Computed values

r2SCAN meta-GGA gives an O atom (bonded to 3 Ga; 2.60 Å from the defect) at interstitial H (charge -1; as a hydroxyl; nearest metals Ga at 2.5 Å, Ga at 2.6 Å, Zn at 2.6 Å, Ga at 2.8 Å and Zn at 2.9 Å) in non-crystalline InGaZnO4 formed by cooling at 270 kelvin per picosecond (remark: such values missed their lab check; a learned potential made the glass; it may ionize in a larger cell; metals trap two of the electrons, and in HSE06 such forms are almost never as stable as charge +1) a ¹⁷O NMR quadrupolar coupling parameter C_Q of 4.70 MHz and an EFG tensor asymmetry of 0.36.

harmonic transition-state theory on RPBE//rev-vdW-DF2 gives the reaction SiH3N(C(CH3)(NCH3))(CH3)* → SiH2N(C(CH3)(NCH3))(CH3)* + H* on Ru(10-11) (remark: it probably has a faster way to split; no saddle, as the path falls straight to the products; a reactant or product has no intact minimum) a 300 °C reverse rate constant per site at unit coverages, log10(k/s⁻¹) of 6.3.

HSE06 hybrid DFT predicts that iron ad-atom on a single freestanding sheet of 2H-phase MoS2 (remark: such sites, shapes and spins missed their lab check) has an elevation of the iron atom above the sheet's outer plane of atoms with charge +1 of 1.39 Å, a Q_B(Fe) at q = +1 of 0.79 e, a net spin polarization N_↑ − N_↓ in the 0 charge state of 4 μ_B, a nearest-neighbor Fe–S distance in charge state 0 of 2.32 Å, an elevation of the iron atom above the sheet's outer plane of atoms with charge 0 of 1.43 Å and a Q_B(Fe) at q = 0 of 0.65 e.

PBEsol ΔSCF on r2SCAN+rVV10 geometries gives an O atom (in C4O4W; bonded to C; one of 3 alike) of reacted W(CO)6 (split into C4O4W (on Rh) and 2 × CO (on Rh)) on adsorbate-free Rh(111) (areal coverage of 1.01 per square nanometer) (remark: its lab check passed, but had no case like this; other products may be lower; a charge-transfer final state, so the main line may lie higher) an O 1s binding energy (referenced to the Fermi level, calibrated to one measured line) of 531.92 eV.

r2SCAN+rVV10//rev-vdW-DF2 predicts that Co(CH3C(O)CHC(CH2)O)* → Co* + CH3C(O)CHC(CH2)O* on Co/Si-terminated CoSi(100) (remark: this method puts whole depositions too far uphill; the energy of spin polarization is rev-vdW-DF2's; the slab's lower magnetic state isn't used) has an energy of reaction with all species adsorbed separately of 0.66 eV.

DFT (PBEsol) predicts that Ag_5 on the α-cristobalite SiO2(101) surface, surface F concentration 4.9 nm⁻² (lowest-energy structure found, unreacted with the surface) (remark: the same calculation in r2SCAN+rVV10 missed its lab check) has an energy gain per atom on clustering of isolated adatoms (positive if clustering is favourable) of 1.44 eV, a binding energy of one atom to the rest of the adsorbed cluster, relative to an isolated adatom (positive if bound) of 1.82 eV, a formation energy per metal atom (reference: bulk metal) of 1.60 eV, an E_bind per atom, free-atom reference (positive = stable) of 1.49 eV and a binding energy relative to separate adsorbed clusters of 3 and 2 atoms (positive if bound) of 2.10 eV.

HSE06 on r2SCAN+rVV10 geometries predicts that a brookite TiO2 supercell of 8 formula units with 2 Ti replaced by Sc and 1 O removed (energetically most favorable arrangement found, stress-free cell (P-1)) (remark: not checked against measurements; the brookite cell's phonons weren't tested) has a calculated E_g of 4.72 eV.

rev-vdW-DF2//r2SCAN+rVV10 predicts that the reaction O-H* + MoCl5 → O-MoCl4* + HCl at a full inhibitor layer of aniline (bound by aniline + OH* → C6H6N* + H2O; 2.3 per nm²) on hydroxylated m-ZrO2(-111), bridging OH coverage 4.5 nm⁻² (A = 1.33 nm² per cell) (remark: not checked against measurements; from a constrained structure, not a true saddle) has an E_TS relative to the separated reactants of -0.26 eV, an E_TS − E_IS, with the adsorbed state as initial state (IS) of 1.24 eV and an E_TS(inhibited) − E_TS(uninhibited), each at its best site of 1.44 eV.

HSE06 + Boltzmann transport with a constant mean free path gives C15 Laves phase BaPd2 (Fd-3m) (r2SCAN structure) (remark: the same calculation in r2SCAN missed its lab check; the mean Hall coefficient's sign depends on the scattering that is assumed) an ordinary Hall coefficient for ω_cτ ≪ 1 at 295 K (R_H < 0 for electrons) of -36.9 ×10⁻¹⁰ m³/C.

r2SCAN+rVV10 predicts that the band of the N-C stretch of CH3 bonded to N (mixed with the C-C stretch of CH3 bonded to C; 2 modes per cell) at the reacting site after the step Si-H* + Hf(NEtMe)4 → Si-Hf(NEtMe)3* + HNEtMe on (2×1)-reconstructed Si(100) surface with each dimer atom capped by a single H (in-plane cell area of 1.2 nm²) (remark: not checked against measurements; this method's intensities are noisy on Si and Ge, and weak ones by twofold or more; the product may have lower forms) has an I_IR per cell (E ⊥ surface) of 7.5 km/mol.

PBEsol ΔSCF on r2SCAN+rVV10 geometries predicts that a Si atom (in SiH3; bonded to 3 H, and to O of the surface) of reacted SiH4 (split into SiH3 (on Al and O) and H (on Al)) on clean α-Al2O3(0001) surface (areal coverage of 0.73 per square nanometer) (remark: not checked against measurements; other products may be lower) has a shift in Si 2p3/2 core ionisation energy relative to silicon attached to 4 H in SiH4 gas of -0.14 eV.

rev-vdW-DF2 gives Mo((CH3)3CN)(N(CH3)2) adsorbed on Si-terminated hexagonal MoSi2(10-11) a net adsorbate charge (Bader partitioning of the electron density) of -1.37 e, a work function change upon adsorption at one adsorbate per 1.07 nm² of -1.75 eV and a highest harmonic wavenumber of the adsorbate of 3016 cm-1.